crystal & system & functional & carbon-13 contact hyperfine coupling [MHz] & b(¹³C) (where A∥ = a + 2b) [MHz] & spin density integrated over the atom's Voronoi cell [electrons] \\
\hline
4H-SiC & Sc-C pair (Sc_Si–Cᵢ), 4H polytype, charge -2, spin 1/2, on the quasi-cubic site of Si, about Cs symmetry, nucleus: C with 4 Si at 1.85 to 1.90 Å, 2.89 Å from the atom with the most spin, mean of 2 alike & PBEsol on HSE06 geometries & 9.73 & 1.13 & 0.011 \\
cubic diamond (C) & Mg-vacancy complex (Mg_C–V_C), charge -3, spin 1/2, about Ci symmetry, nucleus: C with 4 C at 1.53 to 1.55 Å, 2.42 Å from the atom with the most spin, mean of 2 alike & DD-PBE0 on HSE06 geometries & 10.2 & 1.89 & 0.013 \\